Simulation summary

When a sheet of MoSeTe (P3m1) (4 layers) is calculated with DFT-LDA, the cleavage energy is 0.27 J m⁻².
When HfSTe (P3m1) is calculated with PBE+D3(BJ), the mean carrier speed at the Fermi energy is 3.877 10⁵ m/s.
When N_O (3-fold site) in SnSiO4 (Cmmm, #65) (on 1 of 16 sublattice sites) is calculated with mBJ, the net μ_spin per cell is 1 μB and the largest atomic spin magnetic moment is 0.633 μB.
We ran GGA-PBEsol on neutral Va_Mg (site 2 of 2) in Li3Mg3Ag2 (Amm2, #38) (cell size N_atoms = 32) and found that its average outward movement of the atoms coordinating the defect site is -0.095 Å and its largest atomic shift in the host crystal is 0.507 Å.